{"formula": "SrZnSn(PO₄)₂", "sg": "P1̄, #2", "xc": "r2SCAN meta-GGA", "P–O nearest-neighbor distance [Å]": 1.51, "Zn–O nearest-neighbor distance [Å]": 1.92, "Sn–O nearest-neighbor distance [Å]": 2.09, "Sr–O nearest-neighbor distance [Å]": 2.49}